Computed values

Calculations on the reaction PhCOOH → C7H5O2* + H* (by O-H scission, opening one of the surface's Si-O bonds; PhCOOH = benzoic acid) on amorphous SiO$_{2}$ surface bearing 4.1 OH groups per nm² (1.45 nm² cell) with r2SCAN+rVV10 (remark: this method missed its lab check on barriers; one patch of a glass that a learned potential made; the slab has a lower form) yield a reaction barrier from the adsorbed state of 1.23 eV and an E$_{TS}$ relative to the separated reactants of -0.22 eV.
With r2SCAN, we obtain for an O atom (bonded to 2 In and 1 Zn; 2.88 Å from the defect) at an O vacancy (charge 0; the missing O was bonded to 2 In, 1 Ga and 1 Zn; nearest metals Ga at 1.6 Å, Zn at 1.7 Å, In at 2.5 Å, In at 3.2 Å and Ga at 3.8 Å) in amorphous InGaZnO4 of low density (5.24 g/cm³) (remark: such values missed their lab check; a learned potential made the glass; the sign means little, as η is near 1) a NQCC C_Q for ¹⁷O of 4.42 MHz and an electric-field-gradient (EFG) asymmetry η of 0.93.